Simulation summary

HfZrO4 (Pc, No. 7), strontium substitutional on hafnium, net spin 1 μB at charge -1 and 0 μB at charge -2 by DD-r2SCAN (remark: one charge is never the lowest (negative U); the host also self-traps holes; such values missed their lab check) => vertical absorption energy for exciting a valence band electron to the defect at charge -1 3.09 eV